DFT results

polar orthorhombic hafnium oxide (Pca21, orthorhombic), substitutional In on the Hf site (InHf), net spin 0 μB at charge -1 and 1 μB at charge -2 by r²SCAN (remark: one charge is never the lowest (negative U); one charge would lose its carrier to a band; from an extrapolated curve; such values missed their lab check) -> structural relaxation energy of the q = -2 state from the atomic positions of the q = -1 state 0.57 eV, HR factor, q = -2, starting at the q = -1 geometry 17
diamond cubic Si (Fd-3m), S on Si's site next to S on Si's site, net spin 1 μB at charge +1 and 0 μB at charge 0 by DD-r²SCAN (remark: depends on the cell's size; such values missed their lab check) -> structural relaxation energy of the q = +1 state from the atomic positions of the q = 0 state 0.01 eV, HR factor, q = +1, starting at the q = 0 geometry 0.56, effective harmonic phonon energy of the q = +1 potential energy curve in the +1/0 configuration coordinate diagram 26 meV, structural relaxation energy of the q = 0 state from the atomic positions of the q = +1 state 0.01 eV, HR factor, q = 0, starting at the q = +1 geometry 0.55, effective harmonic phonon energy of the q = 0 potential energy curve in the +1/0 configuration coordinate diagram 25 meV
IGZO (InGaZnO4) (P2/m, monoclinic), vacancy-Hf pair (VGa–HfIn), with its cations ordered, on the In site with 6 O neighbours at a mean 2.19 Å, net spin 0 μB at charge +2 and 1 μB at charge +1, in a metastable form at charge +2 and +1 by HSE (remark: the same atoms are lower as another defect; the spin is unsure; may be a broken-symmetry spin state; such values missed their lab check) -> structural relaxation energy of the q = +2 state from the atomic positions of the q = +1 state 0.79 eV, HR factor, q = +2, starting at the q = +1 geometry 29, effective harmonic phonon energy of the q = +2 potential energy curve in the +2/+1 configuration coordinate diagram 21 meV, structural relaxation energy of the q = +1 state from the atomic positions of the q = +2 state 1.25 eV, HR factor, q = +1, starting at the q = +2 geometry 38, effective harmonic phonon energy of the q = +1 potential energy curve in the +2/+1 configuration coordinate diagram 29 meV
magnesium oxide (MgO), substitutional Mn on the Mg site (MnMg), net spin 4 μB at charge +1 and 5 μB at charge 0 by HSE (remark: such values missed their lab check) -> structural relaxation energy of the q = +1 state from the atomic positions of the q = 0 state 1.60 eV, HR factor, q = +1, starting at the q = 0 geometry 23, effective harmonic phonon energy of the q = +1 potential energy curve in the +1/0 configuration coordinate diagram 65 meV, structural relaxation energy of the q = 0 state from the atomic positions of the q = +1 state 1.81 eV, HR factor, q = 0, starting at the q = +1 geometry 26, effective harmonic phonon energy of the q = 0 potential energy curve in the +1/0 configuration coordinate diagram 65 meV
wurtzite beryllium oxide, substitutional F on the O site (FO), net spin 1 μB at charge -2 and 0 μB at charge -3, in a metastable form at charge -2 by HSE (remark: it has rearranged away from the named sites; one charge is never the lowest (negative U); such values missed their lab check) -> structural relaxation energy of the q = -2 state from the atomic positions of the q = -3 state 2.29 eV, structural relaxation energy of the q = -3 state from the atomic positions of the q = -2 state 1.98 eV
4H-SiC (P63mc), interstitial Ru, net spin 0 μB at charge 0 and 1 μB at charge -1 by r²SCAN (remark: one charge is never the lowest (negative U); such values missed their lab check) -> structural relaxation energy of the q = 0 state from the atomic positions of the q = -1 state 0.44 eV, HR factor, q = 0, starting at the q = -1 geometry 14, effective harmonic phonon energy of the q = 0 potential energy curve in the 0/-1 configuration coordinate diagram 27 meV, structural relaxation energy of the q = -1 state from the atomic positions of the q = 0 state 0.76 eV, HR factor, q = -1, starting at the q = 0 geometry 19, effective harmonic phonon energy of the q = -1 potential energy curve in the 0/-1 configuration coordinate diagram 36 meV
rhombohedral perovskite lanthanum aluminate, substitutional Ni on the Al site (NiAl), net spin 1 μB at charge 0 and 2 μB at charge -1 by HISS (remark: such values missed their lab check) -> structural relaxation energy of the q = 0 state from the atomic positions of the q = -1 state 1.31 eV, HR factor, q = 0, starting at the q = -1 geometry 27, effective harmonic phonon energy of the q = 0 potential energy curve in the 0/-1 configuration coordinate diagram 43 meV, structural relaxation energy of the q = -1 state from the atomic positions of the q = 0 state 1.46 eV, HR factor, q = -1, starting at the q = 0 geometry 30, effective harmonic phonon energy of the q = -1 potential energy curve in the 0/-1 configuration coordinate diagram 44 meV
cassiterite (tin dioxide), O self-interstitial (O_i), net spin 1 μB at charge +1 and 0 μB at charge 0 by HISS (remark: such values missed their lab check) -> structural relaxation energy of the q = +1 state from the atomic positions of the q = 0 state 1.64 eV, HR factor, q = +1, starting at the q = 0 geometry 63, effective harmonic phonon energy of the q = +1 potential energy curve in the +1/0 configuration coordinate diagram 23 meV, structural relaxation energy of the q = 0 state from the atomic positions of the q = +1 state 1.86 eV, HR factor, q = 0, starting at the q = +1 geometry 55, effective harmonic phonon energy of the q = 0 potential energy curve in the +1/0 configuration coordinate diagram 31 meV